PtRhW in Imm2, orthorhombic
functional: PET-OMat-S (machine-learned potential)
lowest optical phonon at the zone centre (negative if imaginary): 110.1 cm⁻¹